Calculated properties

Task: estimate the r2SCAN, Reuss's bound at 300 K result for Cu2BeSiS4 (space group I-42m, no. 121).
Answer: Reuss bulk modulus at 300 K by r2SCAN 89.7 GPa

Q: What does r2SCAN, Reuss's bound at 300 K give for Tl2PbSb (thallium lead antimonide) (space group P4/nmm, no. 129)?
A: The Reuss bulk modulus at 300 K by r2SCAN is 28 GPa.

Q: What does r2SCAN, Reuss's bound at 300 K give for Na2AgP (sodium silver phosphide) (space group Cmcm, no. 63)?
A: The Reuss bulk modulus at 300 K by r2SCAN is 31 GPa.

Task: estimate the r2SCAN, Reuss's bound at 300 K result for Li5NdB16O28 (space group P1, no. 1).
Answer: Reuss bulk modulus at 300 K by r2SCAN 48.3 GPa

Q: What does r2SCAN, Reuss's bound at 300 K give for intermetallic TiMoRe2 (space group Fm-3m, no. 225)?
A: The Reuss bulk modulus at 300 K by r2SCAN is 284 GPa.

Q: What does r2SCAN, Reuss's bound at 300 K give for RbPaO3 (rubidium protactinium oxide) (space group Pm-3m, no. 221)?
A: The Reuss bulk modulus at 300 K by r2SCAN is 140 GPa.

Task: estimate the r2SCAN, Reuss's bound at 300 K result for intermetallic SrAg4Cd2 (space group I4/mmm, no. 139).
Answer: Reuss bulk modulus at 300 K by r2SCAN 59.7 GPa

Task: estimate the r2SCAN, Reuss's bound at 300 K result for LaBN2 (space group R-3m, no. 166).
Answer: Reuss bulk modulus at 300 K by r2SCAN 102 GPa